CuCaK₂Cl₅ (Cmc2₁, No. 36) was studied in r2SCAN+rVV10 shifted to the HSE06 gap, where its refractive index at 589 nm for light polarized along a equals 1.73, its refractive index nb at 589 nm equals 1.69 and its index of refraction along c at a wavelength of 589 nm equals 1.70.

Cu₂LiCsCl₄ (I222, No. 23) was studied in r2SCAN+rVV10, where its mean atoms-in-molecules (AIM) charge on Cs equals 0.86 e, its mean atoms-in-molecules (AIM) charge on Li equals 0.90 e, its mean atoms-in-molecules (AIM) charge on Cu equals 0.54 e and its mean atoms-in-molecules (AIM) charge on Cl equals -0.71 e.

Within r2SCAN+rVV10 shifted to the HSE06 gap, PuSbI6 (C2) is found to have a RI (long-wavelength limit) of 2.24, a high-frequency dielectric constant ε∞ of 5.00, a refractive index at 589 nm of 2.35, a double refraction at long wavelengths of 0.045, a birefringence at 589 nm of 0.056 and a direct optical absorption onset E_onset at 1 μm⁻¹ of 2.82 eV.

Within r2SCAN, La2RhPd (Amm2) is found to have a heat of formation of -0.82 eV/atom.

CoLi₂I₄ (I-42m, No. 121) was studied in r2SCAN+U+rVV10, where its me* equals 23.00 m0.

Within r2SCAN, Pd₄La₂As₃P (P-4m2, No. 115) is found to have a shear modulus of 41.6 GPa, a modulus of elasticity in tension of 112 GPa, a Poisson's ratio ν of 0.34, a density of 8.25 g/cm3, a B of 120 GPa and a universal anisotropy index A^U of 0.11.

La₄Sb₂AsS (P2/m, No. 10) was studied in r2SCAN+rVV10, where its magnitude of the S quadrupole coupling constant equals 1.39 MHz and its highest S NQR frequency equals 0.798 MHz.

C₈H₁₈Cl₃FeN₂O₆ (C2, No. 5) was studied in r2SCAN+U+rVV10, where its heat of formation equals -0.61 eV/atom.

BaSrMgSi2O7 (P21) was studied in r2SCAN shifted to the HSE06 gap, where its direct optical absorption onset E_onset at 1 μm⁻¹ equals 6.82 eV, its calculated offset of the absorption onset above the band gap equals 0.52 eV, its direct optical absorption onset E_onset at 10 μm⁻¹ equals 7.56 eV, its direct absorption coefficient at 589 nm equals 0.00 per μm and its ideal solar cell efficiency for a 0.5 μm thick absorber with direct absorption only equals 0.0 %.

Hf4Co7Si6 (Im-3m) was studied in r2SCAN, where its elastic constant C11 equals 337 GPa, its elastic constant C12 equals 132 GPa and its elastic constant C44 equals 155 GPa.

Within r2SCAN+U shifted to the HSE06 gap, α-Fe2O3 (R-3c) is found to have a direct optical absorption onset E_onset at 1 μm⁻¹ of 3.44 eV, a calculated offset of the absorption onset above the band gap of 0.02 eV, a direct optical absorption onset E_onset at 10 μm⁻¹ of 3.57 eV, a direct absorption coefficient at 589 nm of 0.00 per μm and an ideal solar cell efficiency for a 0.5 μm thick absorber with direct absorption only of 1.5 %.

When PdS (P42/m) is measured, the band gap is 1.6 eV (approximate, n-type). Within HSE06, PdS (palladium sulfide) (P4₂/mmc, No. 131) is found to have a calculated E_gap of 0.98 eV.